First-principles data

[Boltzmann equation in r2SCAN+rVV10, with Ca's mass set to 173] Ca2Pr3As4Br in R-3m, temperature: 300, mass of: Ca, mass: 173.0 (remark: without scattering by electrons): mean lattice thermal conductivity at 300 K by the Boltzmann equation in r2SCAN, with one element's mass changed = 2.95 W/(m K), lattice thermal conductivity in its best direction at 300 K by the Boltzmann equation in r2SCAN, with one element's mass changed = 3.87 W/(m K), lattice thermal conductivity in its worst direction at 300 K by the Boltzmann equation in r2SCAN, with one element's mass changed = 1.13 W/(m K), ratio of the best direction's lattice thermal conductivity to the worst's at 300 K by the Boltzmann equation in r2SCAN, with one element's mass changed = 3.43, mean lattice thermal conductivity with one isotope of each element at 300 K by the Boltzmann equation in r2SCAN, with one element's mass changed = 3.00 W/(m K), lattice thermal conductivity along a at 300 K by the Boltzmann equation in r2SCAN, with one element's mass changed = 3.87 W/(m K)
[Boltzmann equation in r2SCAN, with Po's mass set to 127.6] RaPo in Fm-3m, temperature: 300, mass of: Po, mass: 127.6: mean lattice thermal conductivity at 300 K by the Boltzmann equation in r2SCAN, with one element's mass changed = 4.42 W/(m K), lattice thermal conductivity in its best direction at 300 K by the Boltzmann equation in r2SCAN, with one element's mass changed = 4.42 W/(m K), lattice thermal conductivity in its worst direction at 300 K by the Boltzmann equation in r2SCAN, with one element's mass changed = 4.42 W/(m K), ratio of the best direction's lattice thermal conductivity to the worst's at 300 K by the Boltzmann equation in r2SCAN, with one element's mass changed = 1.00, mean lattice thermal conductivity with one isotope of each element at 300 K by the Boltzmann equation in r2SCAN, with one element's mass changed = 4.42 W/(m K), mean width of the phonons, as a share of their frequency, at 300 K by the Boltzmann equation in r2SCAN, with one element's mass changed = 1.21 %
[Boltzmann equation in r2SCAN, with Po's mass set to 127.6] beryllium polonide in P63mc, temperature: 300, mass of: Po, mass: 127.6: mean lattice thermal conductivity at 300 K by the Boltzmann equation in r2SCAN, with one element's mass changed = 73.46 W/(m K), lattice thermal conductivity in its best direction at 300 K by the Boltzmann equation in r2SCAN, with one element's mass changed = 73.58 W/(m K), lattice thermal conductivity in its worst direction at 300 K by the Boltzmann equation in r2SCAN, with one element's mass changed = 73.20 W/(m K), ratio of the best direction's lattice thermal conductivity to the worst's at 300 K by the Boltzmann equation in r2SCAN, with one element's mass changed = 1.01, mean lattice thermal conductivity with one isotope of each element at 300 K by the Boltzmann equation in r2SCAN, with one element's mass changed = 73.46 W/(m K), mean width of the phonons, as a share of their frequency, at 300 K by the Boltzmann equation in r2SCAN, with one element's mass changed = 0.33 %
[Boltzmann equation in r2SCAN, with Ga's mass set to 178.5] GaAlS3 in Cc, temperature: 300, mass of: Ga, mass: 178.5: mean lattice thermal conductivity at 300 K by the Boltzmann equation in r2SCAN, with one element's mass changed = 7.80 W/(m K), lattice thermal conductivity in its best direction at 300 K by the Boltzmann equation in r2SCAN, with one element's mass changed = 10.70 W/(m K), lattice thermal conductivity in its worst direction at 300 K by the Boltzmann equation in r2SCAN, with one element's mass changed = 6.14 W/(m K), ratio of the best direction's lattice thermal conductivity to the worst's at 300 K by the Boltzmann equation in r2SCAN, with one element's mass changed = 1.74, mean lattice thermal conductivity with one isotope of each element at 300 K by the Boltzmann equation in r2SCAN, with one element's mass changed = 7.94 W/(m K), mean width of the phonons, as a share of their frequency, at 300 K by the Boltzmann equation in r2SCAN, with one element's mass changed = 1.04 %
[Boltzmann equation in r2SCAN, with V's mass set to 180.9] sulvanite-type Cu3VTe4 in P-43m, temperature: 300, mass of: V, mass: 180.9: mean lattice thermal conductivity at 300 K by the Boltzmann equation in r2SCAN, with one element's mass changed = 5.82 W/(m K), lattice thermal conductivity in its best direction at 300 K by the Boltzmann equation in r2SCAN, with one element's mass changed = 5.82 W/(m K), lattice thermal conductivity in its worst direction at 300 K by the Boltzmann equation in r2SCAN, with one element's mass changed = 5.82 W/(m K), ratio of the best direction's lattice thermal conductivity to the worst's at 300 K by the Boltzmann equation in r2SCAN, with one element's mass changed = 1.00, mean lattice thermal conductivity with one isotope of each element at 300 K by the Boltzmann equation in r2SCAN, with one element's mass changed = 5.89 W/(m K), mean width of the phonons, as a share of their frequency, at 300 K by the Boltzmann equation in r2SCAN, with one element's mass changed = 1.09 %
[Boltzmann equation in r2SCAN, with Ag's mass set to 63.5] AgAs2 in P21/c, temperature: 300, mass of: Ag, mass: 63.5: mean lattice thermal conductivity at 300 K by the Boltzmann equation in r2SCAN, with one element's mass changed = 1.21 W/(m K), lattice thermal conductivity in its best direction at 300 K by the Boltzmann equation in r2SCAN, with one element's mass changed = 1.57 W/(m K), lattice thermal conductivity in its worst direction at 300 K by the Boltzmann equation in r2SCAN, with one element's mass changed = 0.92 W/(m K), ratio of the best direction's lattice thermal conductivity to the worst's at 300 K by the Boltzmann equation in r2SCAN, with one element's mass changed = 1.70, mean lattice thermal conductivity with one isotope of each element at 300 K by the Boltzmann equation in r2SCAN, with one element's mass changed = 1.21 W/(m K), mean width of the phonons, as a share of their frequency, at 300 K by the Boltzmann equation in r2SCAN, with one element's mass changed = 6.16 %
[Boltzmann equation in r2SCAN+rVV10, with Po's mass set to 79] Be5PoTe4 in R3m, temperature: 300, mass of: Po, mass: 79.0: mean lattice thermal conductivity at 300 K by the Boltzmann equation in r2SCAN, with one element's mass changed = 56.10 W/(m K), lattice thermal conductivity in its best direction at 300 K by the Boltzmann equation in r2SCAN, with one element's mass changed = 66.26 W/(m K), lattice thermal conductivity in its worst direction at 300 K by the Boltzmann equation in r2SCAN, with one element's mass changed = 35.76 W/(m K), ratio of the best direction's lattice thermal conductivity to the worst's at 300 K by the Boltzmann equation in r2SCAN, with one element's mass changed = 1.85, mean lattice thermal conductivity with one isotope of each element at 300 K by the Boltzmann equation in r2SCAN, with one element's mass changed = 90.73 W/(m K), mean width of the phonons, as a share of their frequency, at 300 K by the Boltzmann equation in r2SCAN, with one element's mass changed = 0.21 %
[Boltzmann equation in r2SCAN, with Sn's mass set to 27] MgAl2SnP4 in I-4, temperature: 300, grain: 20, mass of: Sn, mass: 27.0: mean lattice thermal conductivity at 300 K by the Boltzmann equation in r2SCAN, with one element's mass changed = 44.42 W/(m K), lattice thermal conductivity in its best direction at 300 K by the Boltzmann equation in r2SCAN, with one element's mass changed = 44.95 W/(m K), lattice thermal conductivity in its worst direction at 300 K by the Boltzmann equation in r2SCAN, with one element's mass changed = 43.36 W/(m K), ratio of the best direction's lattice thermal conductivity to the worst's at 300 K by the Boltzmann equation in r2SCAN, with one element's mass changed = 1.04, mean lattice thermal conductivity with one isotope of each element at 300 K by the Boltzmann equation in r2SCAN, with one element's mass changed = 45.33 W/(m K), mean width of the phonons, as a share of their frequency, at 300 K by the Boltzmann equation in r2SCAN, with one element's mass changed = 0.42 %
[Boltzmann equation in r2SCAN, with Pb's mass set to 137.3] PbPt2S3 in P41212, temperature: 300, mass of: Pb, mass: 137.3: mean lattice thermal conductivity at 300 K by the Boltzmann equation in r2SCAN, with one element's mass changed = 2.67 W/(m K), lattice thermal conductivity in its best direction at 300 K by the Boltzmann equation in r2SCAN, with one element's mass changed = 3.07 W/(m K), lattice thermal conductivity in its worst direction at 300 K by the Boltzmann equation in r2SCAN, with one element's mass changed = 1.88 W/(m K), ratio of the best direction's lattice thermal conductivity to the worst's at 300 K by the Boltzmann equation in r2SCAN, with one element's mass changed = 1.63, mean lattice thermal conductivity with one isotope of each element at 300 K by the Boltzmann equation in r2SCAN, with one element's mass changed = 2.74 W/(m K), mean width of the phonons, as a share of their frequency, at 300 K by the Boltzmann equation in r2SCAN, with one element's mass changed = 1.05 %
[Boltzmann equation in r2SCAN, with Si's mass set to 72.6] zinc-blende Ge0.5Si0.5, temperature: 300, mass of: Si, mass: 72.6: mean lattice thermal conductivity at 300 K by the Boltzmann equation in r2SCAN, with one element's mass changed = 79.64 W/(m K), lattice thermal conductivity in its best direction at 300 K by the Boltzmann equation in r2SCAN, with one element's mass changed = 79.64 W/(m K), lattice thermal conductivity in its worst direction at 300 K by the Boltzmann equation in r2SCAN, with one element's mass changed = 79.64 W/(m K), ratio of the best direction's lattice thermal conductivity to the worst's at 300 K by the Boltzmann equation in r2SCAN, with one element's mass changed = 1.00, mean lattice thermal conductivity with one isotope of each element at 300 K by the Boltzmann equation in r2SCAN, with one element's mass changed = 88.55 W/(m K), mean width of the phonons, as a share of their frequency, at 300 K by the Boltzmann equation in r2SCAN, with one element's mass changed = 0.32 %
[Boltzmann equation in r2SCAN, with S's mass set to 16] zinc-blende ZnS in F-43m, temperature: 300, grain: 20, mass of: S, mass: 16.0: mean lattice thermal conductivity at 300 K by the Boltzmann equation in r2SCAN, with one element's mass changed = 40.50 W/(m K), lattice thermal conductivity in its best direction at 300 K by the Boltzmann equation in r2SCAN, with one element's mass changed = 40.50 W/(m K), lattice thermal conductivity in its worst direction at 300 K by the Boltzmann equation in r2SCAN, with one element's mass changed = 40.50 W/(m K), ratio of the best direction's lattice thermal conductivity to the worst's at 300 K by the Boltzmann equation in r2SCAN, with one element's mass changed = 1.00, mean lattice thermal conductivity with one isotope of each element at 300 K by the Boltzmann equation in r2SCAN, with one element's mass changed = 46.44 W/(m K), mean width of the phonons, as a share of their frequency, at 300 K by the Boltzmann equation in r2SCAN, with one element's mass changed = 0.60 %
[Boltzmann equation in r2SCAN+rVV10, with Be's mass set to 14] Be2Si2C3 in I-4m2, temperature: 300, grain: 20, mass of: Be, mass: 14.0: mean lattice thermal conductivity at 300 K by the Boltzmann equation in r2SCAN, with one element's mass changed = 64.13 W/(m K), lattice thermal conductivity in its best direction at 300 K by the Boltzmann equation in r2SCAN, with one element's mass changed = 70.99 W/(m K), lattice thermal conductivity in its worst direction at 300 K by the Boltzmann equation in r2SCAN, with one element's mass changed = 50.41 W/(m K), ratio of the best direction's lattice thermal conductivity to the worst's at 300 K by the Boltzmann equation in r2SCAN, with one element's mass changed = 1.41, mean lattice thermal conductivity with one isotope of each element at 300 K by the Boltzmann equation in r2SCAN, with one element's mass changed = 65.24 W/(m K), mean width of the phonons, as a share of their frequency, at 300 K by the Boltzmann equation in r2SCAN, with one element's mass changed = 0.75 %
[Boltzmann equation in r2SCAN, with Cs's mass set to 300] CsTa3O8 in R-3c, temperature: 300, mass of: Cs, mass: 300.0: mean lattice thermal conductivity at 300 K by the Boltzmann equation in r2SCAN, with one element's mass changed = 1.63 W/(m K), lattice thermal conductivity in its best direction at 300 K by the Boltzmann equation in r2SCAN, with one element's mass changed = 2.47 W/(m K), lattice thermal conductivity in its worst direction at 300 K by the Boltzmann equation in r2SCAN, with one element's mass changed = 1.21 W/(m K), ratio of the best direction's lattice thermal conductivity to the worst's at 300 K by the Boltzmann equation in r2SCAN, with one element's mass changed = 2.04, mean lattice thermal conductivity with one isotope of each element at 300 K by the Boltzmann equation in r2SCAN, with one element's mass changed = 1.63 W/(m K), mean width of the phonons, as a share of their frequency, at 300 K by the Boltzmann equation in r2SCAN, with one element's mass changed = 1.34 %
[Boltzmann equation in r2SCAN, with Be's mass set to 24.3] BeGa2GeN4 in Pmn21, temperature: 300, mass of: Be, mass: 24.3: mean lattice thermal conductivity at 300 K by the Boltzmann equation in r2SCAN, with one element's mass changed = 70.27 W/(m K), lattice thermal conductivity in its best direction at 300 K by the Boltzmann equation in r2SCAN, with one element's mass changed = 76.66 W/(m K), lattice thermal conductivity in its worst direction at 300 K by the Boltzmann equation in r2SCAN, with one element's mass changed = 62.05 W/(m K), ratio of the best direction's lattice thermal conductivity to the worst's at 300 K by the Boltzmann equation in r2SCAN, with one element's mass changed = 1.24, mean lattice thermal conductivity with one isotope of each element at 300 K by the Boltzmann equation in r2SCAN, with one element's mass changed = 73.93 W/(m K), mean width of the phonons, as a share of their frequency, at 300 K by the Boltzmann equation in r2SCAN, with one element's mass changed = 0.43 %
[Boltzmann equation in r2SCAN+rVV10, with Zn's mass set to 9] Zn4GeTe5 in P3m1, temperature: 300, mass of: Zn, mass: 9.0: mean lattice thermal conductivity at 300 K by the Boltzmann equation in r2SCAN, with one element's mass changed = 4.71 W/(m K), lattice thermal conductivity in its best direction at 300 K by the Boltzmann equation in r2SCAN, with one element's mass changed = 5.85 W/(m K), lattice thermal conductivity in its worst direction at 300 K by the Boltzmann equation in r2SCAN, with one element's mass changed = 2.43 W/(m K), ratio of the best direction's lattice thermal conductivity to the worst's at 300 K by the Boltzmann equation in r2SCAN, with one element's mass changed = 2.41, mean lattice thermal conductivity with one isotope of each element at 300 K by the Boltzmann equation in r2SCAN, with one element's mass changed = 4.90 W/(m K), mean width of the phonons, as a share of their frequency, at 300 K by the Boltzmann equation in r2SCAN, with one element's mass changed = 1.60 %
[Boltzmann equation in r2SCAN, with Au's mass set to 63.5] LuAuO2 in R-3m, temperature: 300, mass of: Au, mass: 63.5: mean lattice thermal conductivity at 300 K by the Boltzmann equation in r2SCAN, with one element's mass changed = 10.60 W/(m K), lattice thermal conductivity in its best direction at 300 K by the Boltzmann equation in r2SCAN, with one element's mass changed = 10.94 W/(m K), lattice thermal conductivity in its worst direction at 300 K by the Boltzmann equation in r2SCAN, with one element's mass changed = 10.43 W/(m K), ratio of the best direction's lattice thermal conductivity to the worst's at 300 K by the Boltzmann equation in r2SCAN, with one element's mass changed = 1.05, mean lattice thermal conductivity with one isotope of each element at 300 K by the Boltzmann equation in r2SCAN, with one element's mass changed = 10.60 W/(m K), mean width of the phonons, as a share of their frequency, at 300 K by the Boltzmann equation in r2SCAN, with one element's mass changed = 4.25 %
[Boltzmann equation in r2SCAN, with Tl's mass set to 114.8] TlAg2RhO4 in P-31m, temperature: 300, grain: 50, mass of: Tl, mass: 114.8: mean lattice thermal conductivity at 300 K by the Boltzmann equation in r2SCAN, with one element's mass changed = 7.62 W/(m K), lattice thermal conductivity in its best direction at 300 K by the Boltzmann equation in r2SCAN, with one element's mass changed = 8.41 W/(m K), lattice thermal conductivity in its worst direction at 300 K by the Boltzmann equation in r2SCAN, with one element's mass changed = 6.05 W/(m K), ratio of the best direction's lattice thermal conductivity to the worst's at 300 K by the Boltzmann equation in r2SCAN, with one element's mass changed = 1.39, mean lattice thermal conductivity with one isotope of each element at 300 K by the Boltzmann equation in r2SCAN, with one element's mass changed = 7.65 W/(m K), mean width of the phonons, as a share of their frequency, at 300 K by the Boltzmann equation in r2SCAN, with one element's mass changed = 2.26 %
[Boltzmann equation in r2SCAN, with S's mass set to 127.6] Cu2ZnSiTeS3 in Cm, temperature: 300, mass of: S, mass: 127.6: mean lattice thermal conductivity at 300 K by the Boltzmann equation in r2SCAN, with one element's mass changed = 4.98 W/(m K), lattice thermal conductivity in its best direction at 300 K by the Boltzmann equation in r2SCAN, with one element's mass changed = 5.84 W/(m K), lattice thermal conductivity in its worst direction at 300 K by the Boltzmann equation in r2SCAN, with one element's mass changed = 4.52 W/(m K), ratio of the best direction's lattice thermal conductivity to the worst's at 300 K by the Boltzmann equation in r2SCAN, with one element's mass changed = 1.29, mean lattice thermal conductivity with one isotope of each element at 300 K by the Boltzmann equation in r2SCAN, with one element's mass changed = 5.11 W/(m K), mean width of the phonons, as a share of their frequency, at 300 K by the Boltzmann equation in r2SCAN, with one element's mass changed = 1.65 %
[Boltzmann equation in r2SCAN, with Al's mass set to 9] BeAlAsTe in R3m, temperature: 300, mass of: Al, mass: 9.0: mean lattice thermal conductivity at 300 K by the Boltzmann equation in r2SCAN, with one element's mass changed = 64.26 W/(m K), lattice thermal conductivity in its best direction at 300 K by the Boltzmann equation in r2SCAN, with one element's mass changed = 72.35 W/(m K), lattice thermal conductivity in its worst direction at 300 K by the Boltzmann equation in r2SCAN, with one element's mass changed = 48.10 W/(m K), ratio of the best direction's lattice thermal conductivity to the worst's at 300 K by the Boltzmann equation in r2SCAN, with one element's mass changed = 1.50, mean lattice thermal conductivity with one isotope of each element at 300 K by the Boltzmann equation in r2SCAN, with one element's mass changed = 75.37 W/(m K), mean width of the phonons, as a share of their frequency, at 300 K by the Boltzmann equation in r2SCAN, with one element's mass changed = 0.28 %
[Boltzmann equation in r2SCAN, with Cr's mass set to 27] chromium vanadate-III, temperature: 300, mass of: Cr, mass: 27.0 (remark: without scattering by spins): mean lattice thermal conductivity at 300 K by the Boltzmann equation in r2SCAN, with one element's mass changed = 30.53 W/(m K), lattice thermal conductivity in its best direction at 300 K by the Boltzmann equation in r2SCAN, with one element's mass changed = 32.13 W/(m K), lattice thermal conductivity in its worst direction at 300 K by the Boltzmann equation in r2SCAN, with one element's mass changed = 28.70 W/(m K), ratio of the best direction's lattice thermal conductivity to the worst's at 300 K by the Boltzmann equation in r2SCAN, with one element's mass changed = 1.12, mean lattice thermal conductivity with one isotope of each element at 300 K by the Boltzmann equation in r2SCAN, with one element's mass changed = 30.64 W/(m K), lattice thermal conductivity along a at 300 K by the Boltzmann equation in r2SCAN, with one element's mass changed = 30.77 W/(m K)
[Boltzmann equation in r2SCAN, with Yb's mass set to 40] BaYbFe6Pt2Sb24 in R-3, temperature: 300, mass of: Yb, mass: 40.0: mean lattice thermal conductivity at 300 K by the Boltzmann equation in r2SCAN, with one element's mass changed = 1.22 W/(m K), lattice thermal conductivity in its best direction at 300 K by the Boltzmann equation in r2SCAN, with one element's mass changed = 1.30 W/(m K), lattice thermal conductivity in its worst direction at 300 K by the Boltzmann equation in r2SCAN, with one element's mass changed = 1.18 W/(m K), ratio of the best direction's lattice thermal conductivity to the worst's at 300 K by the Boltzmann equation in r2SCAN, with one element's mass changed = 1.10, mean lattice thermal conductivity with one isotope of each element at 300 K by the Boltzmann equation in r2SCAN, with one element's mass changed = 1.23 W/(m K), mean width of the phonons, as a share of their frequency, at 300 K by the Boltzmann equation in r2SCAN, with one element's mass changed = 2.18 %
[Boltzmann equation in r2SCAN, with Ra's mass set to 137.3] Ra3La(BO3)3 in R-3, temperature: 300, mass of: Ra, mass: 137.3: mean lattice thermal conductivity at 300 K by the Boltzmann equation in r2SCAN, with one element's mass changed = 1.03 W/(m K), lattice thermal conductivity in its best direction at 300 K by the Boltzmann equation in r2SCAN, with one element's mass changed = 1.11 W/(m K), lattice thermal conductivity in its worst direction at 300 K by the Boltzmann equation in r2SCAN, with one element's mass changed = 1.00 W/(m K), ratio of the best direction's lattice thermal conductivity to the worst's at 300 K by the Boltzmann equation in r2SCAN, with one element's mass changed = 1.11, mean lattice thermal conductivity with one isotope of each element at 300 K by the Boltzmann equation in r2SCAN, with one element's mass changed = 1.04 W/(m K), mean width of the phonons, as a share of their frequency, at 300 K by the Boltzmann equation in r2SCAN, with one element's mass changed = 4.90 %
[Boltzmann equation in r2SCAN, with Lu's mass set to 52] LuBeCrO4 in Pnma, temperature: 300, mass of: Lu, mass: 52.0 (remark: without scattering by spins): mean lattice thermal conductivity at 300 K by the Boltzmann equation in r2SCAN, with one element's mass changed = 21.74 W/(m K), lattice thermal conductivity in its best direction at 300 K by the Boltzmann equation in r2SCAN, with one element's mass changed = 25.89 W/(m K), lattice thermal conductivity in its worst direction at 300 K by the Boltzmann equation in r2SCAN, with one element's mass changed = 16.30 W/(m K), ratio of the best direction's lattice thermal conductivity to the worst's at 300 K by the Boltzmann equation in r2SCAN, with one element's mass changed = 1.59, mean lattice thermal conductivity with one isotope of each element at 300 K by the Boltzmann equation in r2SCAN, with one element's mass changed = 21.89 W/(m K), lattice thermal conductivity along a at 300 K by the Boltzmann equation in r2SCAN, with one element's mass changed = 23.04 W/(m K)
[Boltzmann equation in r2SCAN, with K's mass set to 7] KVMo2Se6 in P-62m, temperature: 300, mass of: K, mass: 7.0: mean lattice thermal conductivity at 300 K by the Boltzmann equation in r2SCAN, with one element's mass changed = 14.33 W/(m K), lattice thermal conductivity in its best direction at 300 K by the Boltzmann equation in r2SCAN, with one element's mass changed = 20.97 W/(m K), lattice thermal conductivity in its worst direction at 300 K by the Boltzmann equation in r2SCAN, with one element's mass changed = 1.04 W/(m K), ratio of the best direction's lattice thermal conductivity to the worst's at 300 K by the Boltzmann equation in r2SCAN, with one element's mass changed = 20.14, mean lattice thermal conductivity with one isotope of each element at 300 K by the Boltzmann equation in r2SCAN, with one element's mass changed = 14.93 W/(m K), mean width of the phonons, as a share of their frequency, at 300 K by the Boltzmann equation in r2SCAN, with one element's mass changed = 0.99 %
[Boltzmann equation in r2SCAN+rVV10, with Cr's mass set to 27] CrSiS3 in R-3, temperature: 300, mass of: Cr, mass: 27.0 (remark: without scattering by spins): mean lattice thermal conductivity at 300 K by the Boltzmann equation in r2SCAN, with one element's mass changed = 32.89 W/(m K), lattice thermal conductivity in its best direction at 300 K by the Boltzmann equation in r2SCAN, with one element's mass changed = 47.80 W/(m K), lattice thermal conductivity in its worst direction at 300 K by the Boltzmann equation in r2SCAN, with one element's mass changed = 3.06 W/(m K), ratio of the best direction's lattice thermal conductivity to the worst's at 300 K by the Boltzmann equation in r2SCAN, with one element's mass changed = 15.61, mean lattice thermal conductivity with one isotope of each element at 300 K by the Boltzmann equation in r2SCAN, with one element's mass changed = 33.44 W/(m K), lattice thermal conductivity along a at 300 K by the Boltzmann equation in r2SCAN, with one element's mass changed = 47.80 W/(m K)
[Boltzmann equation in r2SCAN+rVV10, with Hg's mass set to 112.4] ordered Hg0.5Cd0.5SnP2 in I-4, temperature: 300, mass of: Hg, mass: 112.4: mean lattice thermal conductivity at 300 K by the Boltzmann equation in r2SCAN, with one element's mass changed = 6.77 W/(m K), lattice thermal conductivity in its best direction at 300 K by the Boltzmann equation in r2SCAN, with one element's mass changed = 6.79 W/(m K), lattice thermal conductivity in its worst direction at 300 K by the Boltzmann equation in r2SCAN, with one element's mass changed = 6.73 W/(m K), ratio of the best direction's lattice thermal conductivity to the worst's at 300 K by the Boltzmann equation in r2SCAN, with one element's mass changed = 1.01, mean lattice thermal conductivity with one isotope of each element at 300 K by the Boltzmann equation in r2SCAN, with one element's mass changed = 6.89 W/(m K), mean width of the phonons, as a share of their frequency, at 300 K by the Boltzmann equation in r2SCAN, with one element's mass changed = 0.78 %
[Boltzmann equation in r2SCAN, with Br's mass set to 127] Cs2ZnAlAs2Br in I-4m2, temperature: 300, mass of: Br, mass: 127.0: mean lattice thermal conductivity at 300 K by the Boltzmann equation in r2SCAN, with one element's mass changed = 1.53 W/(m K), lattice thermal conductivity in its best direction at 300 K by the Boltzmann equation in r2SCAN, with one element's mass changed = 1.99 W/(m K), lattice thermal conductivity in its worst direction at 300 K by the Boltzmann equation in r2SCAN, with one element's mass changed = 0.62 W/(m K), ratio of the best direction's lattice thermal conductivity to the worst's at 300 K by the Boltzmann equation in r2SCAN, with one element's mass changed = 3.21, mean lattice thermal conductivity with one isotope of each element at 300 K by the Boltzmann equation in r2SCAN, with one element's mass changed = 1.54 W/(m K), mean width of the phonons, as a share of their frequency, at 300 K by the Boltzmann equation in r2SCAN, with one element's mass changed = 2.10 %
[Boltzmann equation in r2SCAN+rVV10, with Mg's mass set to 65.4] MgBe3Se4 in P-43m, temperature: 300, mass of: Mg, mass: 65.4: mean lattice thermal conductivity at 300 K by the Boltzmann equation in r2SCAN, with one element's mass changed = 20.28 W/(m K), lattice thermal conductivity in its best direction at 300 K by the Boltzmann equation in r2SCAN, with one element's mass changed = 20.28 W/(m K), lattice thermal conductivity in its worst direction at 300 K by the Boltzmann equation in r2SCAN, with one element's mass changed = 20.28 W/(m K), ratio of the best direction's lattice thermal conductivity to the worst's at 300 K by the Boltzmann equation in r2SCAN, with one element's mass changed = 1.00, mean lattice thermal conductivity with one isotope of each element at 300 K by the Boltzmann equation in r2SCAN, with one element's mass changed = 21.93 W/(m K), mean width of the phonons, as a share of their frequency, at 300 K by the Boltzmann equation in r2SCAN, with one element's mass changed = 0.69 %
[Boltzmann equation in r2SCAN, with Ga's mass set to 27] GaAlO3 in R-3, temperature: 300, mass of: Ga, mass: 27.0: mean lattice thermal conductivity at 300 K by the Boltzmann equation in r2SCAN, with one element's mass changed = 23.59 W/(m K), lattice thermal conductivity in its best direction at 300 K by the Boltzmann equation in r2SCAN, with one element's mass changed = 23.70 W/(m K), lattice thermal conductivity in its worst direction at 300 K by the Boltzmann equation in r2SCAN, with one element's mass changed = 23.37 W/(m K), ratio of the best direction's lattice thermal conductivity to the worst's at 300 K by the Boltzmann equation in r2SCAN, with one element's mass changed = 1.01, mean lattice thermal conductivity with one isotope of each element at 300 K by the Boltzmann equation in r2SCAN, with one element's mass changed = 23.69 W/(m K), mean width of the phonons, as a share of their frequency, at 300 K by the Boltzmann equation in r2SCAN, with one element's mass changed = 1.04 %
[Boltzmann equation in r2SCAN, with Mg's mass set to 65] BaMg2Bi2 in P-3m1, temperature: 300, mass of: Mg, mass: 65.0: mean lattice thermal conductivity at 300 K by the Boltzmann equation in r2SCAN, with one element's mass changed = 3.44 W/(m K), lattice thermal conductivity in its best direction at 300 K by the Boltzmann equation in r2SCAN, with one element's mass changed = 3.55 W/(m K), lattice thermal conductivity in its worst direction at 300 K by the Boltzmann equation in r2SCAN, with one element's mass changed = 3.22 W/(m K), ratio of the best direction's lattice thermal conductivity to the worst's at 300 K by the Boltzmann equation in r2SCAN, with one element's mass changed = 1.10, mean lattice thermal conductivity with one isotope of each element at 300 K by the Boltzmann equation in r2SCAN, with one element's mass changed = 3.47 W/(m K), mean width of the phonons, as a share of their frequency, at 300 K by the Boltzmann equation in r2SCAN, with one element's mass changed = 1.10 %
[Boltzmann equation in r2SCAN, with Co's mass set to 192.2] delafossite CuCoO2 in R-3m, temperature: 300, mass of: Co, mass: 192.2: mean lattice thermal conductivity at 300 K by the Boltzmann equation in r2SCAN, with one element's mass changed = 85.18 W/(m K), lattice thermal conductivity in its best direction at 300 K by the Boltzmann equation in r2SCAN, with one element's mass changed = 93.17 W/(m K), lattice thermal conductivity in its worst direction at 300 K by the Boltzmann equation in r2SCAN, with one element's mass changed = 69.21 W/(m K), ratio of the best direction's lattice thermal conductivity to the worst's at 300 K by the Boltzmann equation in r2SCAN, with one element's mass changed = 1.35, mean lattice thermal conductivity with one isotope of each element at 300 K by the Boltzmann equation in r2SCAN, with one element's mass changed = 86.47 W/(m K), mean width of the phonons, as a share of their frequency, at 300 K by the Boltzmann equation in r2SCAN, with one element's mass changed = 0.78 %
[Boltzmann equation in r2SCAN+rVV10, with Ir's mass set to 58.9] IrAsS in Pca21, temperature: 300, mass of: Ir, mass: 58.9: mean lattice thermal conductivity at 300 K by the Boltzmann equation in r2SCAN, with one element's mass changed = 43.15 W/(m K), lattice thermal conductivity in its best direction at 300 K by the Boltzmann equation in r2SCAN, with one element's mass changed = 47.03 W/(m K), lattice thermal conductivity in its worst direction at 300 K by the Boltzmann equation in r2SCAN, with one element's mass changed = 40.18 W/(m K), ratio of the best direction's lattice thermal conductivity to the worst's at 300 K by the Boltzmann equation in r2SCAN, with one element's mass changed = 1.17, mean lattice thermal conductivity with one isotope of each element at 300 K by the Boltzmann equation in r2SCAN, with one element's mass changed = 43.70 W/(m K), mean width of the phonons, as a share of their frequency, at 300 K by the Boltzmann equation in r2SCAN, with one element's mass changed = 0.16 %